Calculated properties

[DFT-r2SCAN] Au5Ag2Pd4 (space group P-1): elastic tensor component C44 = 43.1 GPa, elastic tensor component C55 = 45.6 GPa, elastic tensor component C66 = 35.9 GPa, elastic tensor component C14 = 4.1 GPa, elastic tensor component C15 = -4.4 GPa, elastic tensor component C16 = 14.9 GPa
[r²SCAN+U+rVV10] C2H7FeO8P (space group P2_1/c): elastic tensor component C44 = 27.3 GPa, elastic tensor component C55 = 25.7 GPa, elastic tensor component C66 = 19.4 GPa, elastic tensor component C15 = 6.6 GPa, elastic tensor component C25 = 8.3 GPa, elastic tensor component C35 = 20.0 GPa